First-principles data

## amorphous InGaZnO4 of low density (4.75 g/cm³), O atom (bonded to 1 Ga and 2 Zn; 3.88 Å from the defect) at an O vacancy holding one H (charge +1; as H on metal; the missing O was bonded to 2 In and 1 Ga; nearest metals Ga at 1.8 Å, In at 2.3 Å, In at 2.7 Å, Zn at 3.2 Å and In at 3.5 Å)
DFT-r2SCAN results
remark: not checked against measurements; a learned potential made the glass; without the cell's charged background, about 0.2 eV higher per unit of positive charge; with the core hole its sign may differ
initial-state O 1s core-level shift (CLS) from the mean O binding energy in the defect-free film: 0.41 eV
O 1s binding energy shift in the initial-state approximation, relative to the same atom without the defect: 0.06 eV